Computed values

- potassium nickel(IV) periodate (P312, No. 149), temperature: 300: HSE06 lattice thermal conductivity along c at 300 K by the Boltzmann equation in HSE06 1.56 W/(m K)
- O4SbTa (P-1, No. 2), temperature: 300: HSE06 lattice thermal conductivity along c at 300 K by the Boltzmann equation in HSE06 1.38 W/(m K)
- MgNaSb (P4/nmm, No. 129), temperature: 300: HSE06 lattice thermal conductivity along c at 300 K by the Boltzmann equation in HSE06 1.51 W/(m K)
- HfIn2O5 (Pnma, No. 62), temperature: 300: HSE06 lattice thermal conductivity along c at 300 K by the Boltzmann equation in HSE06 2.04 W/(m K)
- GeNiO4 (I41md, No. 109), temperature: 300: HSE06 (remark: metallic, and in good metals electrons carry most of the heat; the lattice part leaves out scattering by electrons, so may be too high) lattice thermal conductivity along c at 300 K by the Boltzmann equation in HSE06 48.39 W/(m K)
- ZnBeO2 (Pna21), temperature: 300: HSE06 lattice thermal conductivity along c at 300 K by the Boltzmann equation in HSE06 23.92 W/(m K), rise in the lattice thermal conductivity in HSE06 at 300 K with one isotope of each element 4.8 %
- ZrSi2O6 (C2/c), temperature: 300: HSE06 lattice thermal conductivity along c at 300 K by the Boltzmann equation in HSE06 3.26 W/(m K)
- cristobalite-type boron arsenate, temperature: 300: HSE06 lattice thermal conductivity along c at 300 K by the Boltzmann equation in HSE06 33.91 W/(m K)